First-principles data

At the r2SCAN+rVV10 level, the (211) surface of BaPtBi (space group Pnma) shows a work function φ of 3.17 eV.